Q: What does HSE give for barium incorporated on the hafnium sublattice next to niobium incorporated on the hafnium sublattice in baddeleyite-type hafnium oxide (charge 0, spin 1/2, about C1 symmetry, nucleus: O with 3 Hf at 2.05 to 2.12 Å, 2.66 Å from the atom with the most spin) (remark: this charge is never the stable one)?
A: The principal component of A(¹⁷O) with the smallest absolute value is -2.00 MHz, the intermediate-magnitude principal value of the ¹⁷O hyperfine tensor is -2.13 MHz, the principal component of A(¹⁷O) with the largest absolute value is -14.1 MHz and the core-polarization contribution to the ¹⁷O isotropic hyperfine coupling constant is 3.15 MHz.